DFT results

PBE run on Ge1 Hf3 O8 [#1] finished: net magnetic moment = 0.00 μB/atom
r²SCAN run on Ba1 O4 Rb2 [#72] finished: density = 4.44 g/cm³, energy above competing phases = 18 meV/atom, cohesive energy = 3.65 eV/atom